Computed values

formula, system, functional, remark, mean O-Al ICOHP (added O bonded to 3 Al) [eV], mean O-Al bond order ICOBI (added O bonded to 3 Al)
"initially bare Al(100), after adsorbing 0.8 O per nm²", 1.27 nm² cell, r²SCAN+rVV10, "a rebuilt layer, which a real surface needn't reach; from a provisional projection", -4.96, 0.51
"initially bare NiAl(110), after adsorbing 8.7 O per nm²", 0.92 nm² cell, r²SCAN+rVV10, "a rebuilt layer, which a real surface needn't reach; from a provisional projection; r2SCAN+rVV10's magnetism here may be an artefact", -5.29, 0.50